Simulation summary

RbCeHgO3 (Cmmm, #65) by r²SCAN -> formation energy -2.21 eV per atom
Cs4Cu3AuTe14Se2 (P1, #1) by r2SCAN+rVV10 -> formation energy -0.43 eV per atom
Mo5N6 (P6322, #182) by r2SCAN+rVV10 -> formation energy -0.67 eV per atom
Ca2Ni7 (R-3m, #166) by r²SCAN -> formation energy -0.10 eV per atom
PdTe2 (palladium ditelluride) (R-3m, #166) by r²SCAN -> formation energy -0.29 eV per atom [lab value: PdTe2 (P-3m1): formation enthalpy -75.75 kJ/mol (298.15 K, solution calorimetry)]
Cu2ZnMnIn2O6 (Pm) by r2SCAN+U -> formation energy -1.48 eV per atom
Mo2Te3 (R-3, #148) by r2SCAN+rVV10 -> formation energy -0.19 eV per atom
CaPt3P2F2 (C2/m, #12) by r²SCAN -> formation energy -1.80 eV per atom